Ti6GaGe (P-6m2, #187) was studied in r2SCAN, where its shear modulus equals 34 GPa and its Young's modulus equals 93 GPa.
Within r2SCAN+U, Mn7F16 (P-1) is found to have a shear modulus of 24 GPa and a Young's modulus of 64 GPa.
Cs2SiSe4 (C2/m, #12) was studied in r2SCAN, where its shear modulus equals 7 GPa and its Young's modulus equals 18 GPa.
ScInS3 (Cmc21, #36) was studied in r2SCAN+rVV10, where its shear modulus equals 20 GPa and its Young's modulus equals 51 GPa.
HfZrZn2 (Fm-3m) was studied in r2SCAN, where its shear modulus equals 53 GPa and its Young's modulus equals 140 GPa.
Within r2SCAN, Zr10Hg3Sb3 (P-62m, #189) is found to have a shear modulus of 59 GPa and a Young's modulus of 151 GPa.
Within r2SCAN, CaYb2O4 (Pnma, #62) is found to have a shear modulus of 71 GPa and a Young's modulus of 178 GPa.
Li2MgSnS4 (Pmn21, #31) was studied in r2SCAN+rVV10, where its shear modulus equals 17 GPa and its Young's modulus equals 44 GPa.
Mg17GaAl11 (Cm, #8) was studied in r2SCAN, where its shear modulus equals 27 GPa and its Young's modulus equals 69 GPa.
Ta3S4 (P63/m, #176) was studied in r2SCAN, where its shear modulus equals 57 GPa and its Young's modulus equals 143 GPa.
Within r2SCAN+rVV10, Ca2NbO4 (Pbam, #55) is found to have a shear modulus of 62 GPa and a Young's modulus of 162 GPa.
Within r2SCAN, Ti5Ge (Cmmm, #65) is found to have a shear modulus of 49 GPa and a Young's modulus of 129 GPa.
Within r2SCAN, NaCuTe (P63/mmc, #194) is found to have a shear modulus of 20 GPa and a Young's modulus of 51 GPa.
MgZrAg (P4/nmm, #129) was studied in r2SCAN, where its shear modulus equals 42 GPa and its Young's modulus equals 106 GPa.
Ba7Sr8BiO2(O2)15 (P1, #1) was studied in r2SCAN, where its shear modulus equals 30 GPa and its Young's modulus equals 79 GPa.
Y6In2O (Fm-3m, #225) was studied in PBEsol, where its shear modulus equals 39 GPa and its Young's modulus equals 99 GPa.
Within r2SCAN, Cu6SnGe (Pmm2, #25) is found to have a shear modulus of 47 GPa and a Young's modulus of 126 GPa.
Within r2SCAN, Sr2ErBiO6 (P21/c, #14) is found to have a shear modulus of 72 GPa and a Young's modulus of 183 GPa.
Within r2SCAN, half-Heusler ThNiSn is found to have a shear modulus of 53 GPa and a Young's modulus of 136 GPa.
MnGe2Se4 (Pnma, #62) was studied in r2SCAN, where its shear modulus equals 14 GPa and its Young's modulus equals 37 GPa.
Within r2SCAN, WPd7 (Fm-3m, #225) is found to have a shear modulus of 81 GPa and a Young's modulus of 215 GPa.
Within r2SCAN, EuOBr (europium(III) oxybromide) (P4/nmm, #129) is found to have a shear modulus of 21 GPa and a Young's modulus of 52 GPa.
Within r2SCAN+rVV10, Zr4BN2 (C2/m) is found to have a shear modulus of 115 GPa and a Young's modulus of 283 GPa.
Within r2SCAN, YAgAl2 (Cmcm, #63) is found to have a shear modulus of 55 GPa and a Young's modulus of 137 GPa.